* Nb₃Ti₅C₄ (#8), neutral carbon vacancy (site 3 of 3), periodic cell with 24 atoms: r2SCAN density of states N(E) averaged over approximately EF ± 0.4 eV 0.660 states/eV per atom